Calculated properties

Task: estimate the r²SCAN+rVV10 result for the reaction Si-O + H2S → Si-SH + H-O of one molecule with one Si-O bond in amorphous SiOC (9 at.% C, no H, modeled as Si$_{42}$C$_{10}$O$_{64}$) (at one 1.67 Å bond picked for a low transition state and for a low product, with the attacked Si bonded to 4 O, and the leaving O to 2 Si at an angle of 133° to the bond, in the product) (remark: the glass is a bond-switching model).
Answer: distance between the attacked Si and the leaving O 2.88 Å, distance from the molecule-derived S to the attacked Si site 2.12 Å, separation between the incoming molecule's S and the transferred H 3.21 Å and O(leaving)–H(transferred) distance 0.97 Å

Task: estimate the r²SCAN+rVV10 result for the reaction Si-O + HBr → Si-Br + H-O of one molecule with one Si-O bond in amorphous SiO$_{2}$ (OH/Si = 1/6, modeled as Si$_{36}$O$_{75}$H$_{6}$) (at the transition state for a single 1.61 Å bond picked because its product lies low, with 4 O on the attacked Si and 2 Si on the leaving O at 141° to the bond) (remark: the glass is a bond-switching model).
Answer: distance between the attacked Si and the leaving O 1.80 Å, distance from the molecule-derived Br to the attacked Si site 2.72 Å, separation between the incoming molecule's Br and the transferred H 1.98 Å and O(leaving)–H(transferred) distance 1.05 Å

Q: What does r²SCAN+rVV10 give for the reaction Si-O + H2 → Si-H + H-O of one molecule with one Si-O bond in a-Al$_{2}$SiO$_{5}$ (a single Si–O bond of 1.57 Å picked for a low-lying TS, where the attacked Si has 4 O neighbours and the leaving O has 1 Si and 1 Al, inclined at 147° to the bond, in the reacted structure) (remark: a learned potential made the glass; the attacked bond doesn't fully break)?
A: The distance between the attacked Si and the leaving O is 1.74 Å, the distance of the molecule's attacking hydrogen atom from the attacked silicon atom is 1.50 Å, the H–H separation between the attacking and transferring atoms of the molecule is 2.59 Å and the O(leaving)–H(transferred) distance is 1.00 Å.

Task: estimate the r²SCAN+rVV10 result for the reaction Si-O + H2 → Si-H + H-O of one molecule with one Si-O bond in a-MgSiO$_{3}$ (at a typical 1.73 Å Si–O bond (attacked Si with CN = 4 to O, leaving O bound to 2 Si + 1 Mg, angles 94° and 158° to the bond), initial state with the molecule next to it) (remark: a learned potential made the glass).
Answer: distance between the attacked Si and the leaving O 1.73 Å, distance of the molecule's attacking hydrogen atom from the attacked silicon atom 2.36 Å, H–H separation between the attacking and transferring atoms of the molecule 0.74 Å and O(leaving)–H(transferred) distance 2.38 Å

Q: What does r²SCAN+rVV10 give for the reaction Si-O + HCl → Si-Cl + H-O of one molecule with one Si-O bond in a-Si$_{4}$O$_{5}$N$_{2}$ (TS structure, for one Si–O bond (1.63 Å, Si–O–Si angle 131°) chosen for a low-lying TS, with 3 O and 1 N around the attacked Si and 2 Si around the leaving O) (remark: a learned potential made the glass; the attacked bond doesn't fully break)?
A: The distance between the attacked Si and the leaving O is 1.75 Å, the distance from the molecule-derived Cl to the attacked Si site is 2.62 Å, the separation between the incoming molecule's Cl and the transferred H is 1.86 Å and the O(leaving)–H(transferred) distance is 1.04 Å.

Task: estimate the r²SCAN+rVV10 result for the reaction Si-O + H2 → Si-H + H-O of one molecule with one Si-O bond in amorphous SiOₓ with x = 1.5 (modelled as Si44O66) (at one 1.62 Å bond picked as typical, with the attacked Si bonded to 3 O and 1 Si, and the leaving O to 2 Si at an angle of 148° to the bond, in the product) (remark: the glass is a bond-switching model).
Answer: distance between the attacked Si and the leaving O 2.33 Å, distance of the molecule's attacking hydrogen atom from the attacked silicon atom 1.47 Å, H–H separation between the attacking and transferring atoms of the molecule 3.16 Å and O(leaving)–H(transferred) distance 0.97 Å

Task: estimate the r²SCAN+rVV10 result for the reaction Si-O + H2S → Si-SH + H-O of one molecule with one Si-O bond in organosilicate glass (SiCOH) with CH3/Si = 1 (Si$_{22}$C$_{22}$O$_{33}$H$_{66}$ model) (in the pre-reaction complex at one 1.63 Å bond selected for its low-energy transition state, attacked Si coordinated to 3 O and 1 C, leaving O to 2 Si at 132° to that bond) (remark: the glass is a bond-switching model).
Answer: distance between the attacked Si and the leaving O 1.64 Å, distance from the molecule-derived S to the attacked Si site 3.97 Å, separation between the incoming molecule's S and the transferred H 1.35 Å and O(leaving)–H(transferred) distance 2.12 Å

Q: What does r²SCAN+rVV10 give for the reaction Si-O + CH3OH → Si-OCH3 + H-O of one molecule with one Si-O bond in organosilicate glass (SiCOH) with one methyl group to three Si (modelled as Si30C10O55H30) (at one 1.6 Å bond picked as typical, with the attacked Si bonded to 4 O, and the leaving O to 2 Si at an angle of 147° to the bond, in the product) (remark: the glass is a bond-switching model)?
A: The distance between the attacked Si and the leaving O is 3.68 Å, the distance from the molecule-derived O to the attacked Si site is 1.62 Å, the separation between the incoming molecule's O and the transferred H is 2.35 Å and the O(leaving)–H(transferred) distance is 0.97 Å.

Q: What does r²SCAN+rVV10 give for the reaction Si-O + HF → Si-F + H-O of one molecule with one Si-O bond in a-Y$_{2}$Si$_{2}$O$_{7}$ (at one 1.65 Å bond picked for a low product, with the attacked Si bonded to 4 O, and the leaving O to 1 Si and 2 Y at angles of 92° and 122° to the bond, in the product) (remark: a learned potential made the glass; other bonds change too; the molecule falls apart with no barrier)?
A: The distance between the attacked Si and the leaving O is 3.25 Å, the distance from the molecule-derived F to the attacked Si site is 1.64 Å, the separation between the incoming molecule's F and the transferred H is 3.25 Å and the O(leaving)–H(transferred) distance is 0.97 Å.

Task: estimate the r²SCAN+rVV10 result for the reaction Si-O + HCl → Si-Cl + H-O of one molecule with one Si-O bond in standard-density a-SiO$_{2}$ network prepared by the bond-switch technique (in the final state of the reaction at Si in 4-fold O coordination, cleaving a typical 1.62 Å bond to O that linked 2 Si at an angle of 127°) (remark: the glass is a bond-switching model).
Answer: distance between the attacked Si and the leaving O 4.02 Å, distance from the molecule-derived Cl to the attacked Si site 2.06 Å, separation between the incoming molecule's Cl and the transferred H 2.41 Å and O(leaving)–H(transferred) distance 0.96 Å